Calculated properties

| compound | case | theory | remark | log10 of the gas-surface reaction rate per available site (s⁻¹) at a reactant partial pressure of 1 Torr and 600 °C | log10 of the gas-surface reaction rate per available site (s⁻¹) at a reactant partial pressure of 1 Torr and 800 °C | log10 of the gas-surface reaction rate per available site (s⁻¹) at a reactant partial pressure of 1 Torr and 1000 °C |
|---|---|---|---|---|---|---|
| otherwise Cl-terminated Si(001)-(2×1) | reaction SiH2Br2(g) → SiH2Br* + Br* (dissociative adsorption) at the two atoms of one dimer (bare Si and bare Si), lateral cell size 2.36 nm² | transition-state theory on RPBE//r²SCAN+rVV10 | r2SCAN+rVV10 missed its lab check on barriers | -0.5 | -0.2 | 0.0 |